{"formula": "TaNbW₆", "sg": "P4/mmm", "xc": "HSE", "calculated band gap Eg [eV]": 0.00}
{"formula": "MgAuZn₂Se₄", "sg": "I4̄2m", "xc": "r²SCAN", "remark": "without LO-TO splitting", "highest Γ-point phonon frequency [cm-1]": 290}
{"formula": "KCdP", "sg": "P6₃/mmc", "xc": "vdW-DF3-opt1", "heat of formation [eV per atom]": -0.39}
{"formula": "K₂ThSnS₄", "sg": "P2/m", "xc": "GGA-PBEsol", "heat of formation [eV per atom]": -1.41}
{"formula": "TaCu₃", "sg": "P4/mmm", "xc": "PET-OMat-S (machine-learned potential)", "remark": "doubtful", "maximum zone-centre vibrational frequency of the computational cell [cm-1]": 151.3}
{"formula": "Mg₂Si₂PSbAs₂", "sg": "C2", "case": "(001)-plane biaxial strain: -1.5%", "xc": "GGA-PBEsol", "remark": "doubtful", "low-frequency dielectric constant": 13.3}
{"formula": "Sn₄GeSe₅", "sg": "R3̄m", "xc": "GAM", "lowest optical-branch frequency at the BZ center (negative for an imaginary mode) [cm-1]": -103.4}
{"formula": "SrLaAg2Ge2", "sg": "P-3m1", "xc": "MS-PBEl", "DOS within ~0.2 eV of EF [states/eV per atom]": 0.476}
{"formula": "CaAuAs", "sg": "P6̄m2", "xc": "HSE", "DOS within ~0.2 eV of EF [states/eV per atom]": 0.198, "Fermi velocity averaged over the Fermi surface [10⁵ m/s]": 4.956, "GH [GPa]": 26.82, "VRH-averaged elastic modulus E [GPa]": 70.78, "second-order elastic constant C11 [GPa]": 139.8, "second-order elastic constant C12 [GPa]": 83.34}
{"formula": "NbSi₂C₃", "sg": "P3m1", "xc": "r²SCAN", "volume [Å³/atom]": 11.7}
{"formula": "Mg3Zn3S2Se4", "sg": "Cm", "case": "+2% uniaxial strain along [010], other dimensions held", "xc": "MACE-MPA-0 (machine-learned potential)", "remark": "without LO-TO splitting", "highest Γ-point phonon frequency [cm-1]": 314}
{"formula": "Mg₇Zn", "sg": "P6̄m2", "xc": "PET-MAD-S 1.6 (machine-learned potential)", "volume [Å³/atom]": 21.3}